DFT results

BaAgSi [P213] / r2SCAN / wavelength at the reflectance minimum 480 nm / reflectance at the dip 47 %
La2Mg2Al15 [R-3m] / r2SCAN (remark: metallic, and in good metals electrons carry most of the heat) / B/G ratio 2.18 / speed of longitudinal sound waves 6.01 km s⁻¹ / transverse speed of sound 3.20 km s⁻¹ / mean sound velocity v_m 3.58 km s⁻¹ / characteristic Debye temperature Θ 400 K / minimal lattice thermal conductivity (k_min) 0.97 W m-1 K-1
CsVS2O8 [No. 147] / r²SCAN+U / effective mass of holes in the a–b plane 3.8 m_0
C12H12CuN2O8 [No. 2] / r²SCAN+rVV10 / average Bader volume of N 12.4 Å^3 / average Bader volume of H 4.0 Å^3 / average Bader volume of Cu 9.5 Å^3 / average Bader volume of C 8.7 Å^3 / average Bader volume of O 16.4 Å^3